Simulation summary

r²SCAN+rVV10 run on zb-ZnO (F-43m) (110) free-standing film of 10 cation layers, orientation referred to a 4.5 Å × 4.5 Å × 4.5 Å cell, 2×2 periodic cell, after adsorption of 6 H2O per 58 Å² on each face (remark: not checked against measurements) finished: surface excess stress parallel to the cell edge of length 6.43 Å (positive values indicate tension) = 1.19 N/m, surface stress component perpendicular to the 6.43 Å axis (positive in tension) = 0.03 N/m, magnitude of the surface shear stress along the 6.43 Å cell edge = 0.48 N/m